DFT results

formula, space group, method, calculated E_gap [eV]
NaAgHfCl6, No. 163, DFT-HSE06, 4.5